Computed values

| formula | space group | functional | result |
|---|---|---|---|
| TiGe$_3$O$_8$ | No. 115 | r²SCAN+rVV10, averaged at 300 K | average hole effective mass 6.70 mₑ |
| ThOI$_2$ | No. 12 | r²SCAN+rVV10 | D$_{calc}$ 6.15 g/cm^3; decomposition energy ΔE$_d$ (compound minus competing phases) 47 meV atom⁻¹; E$_{coh}$ 5.48 eV per atom |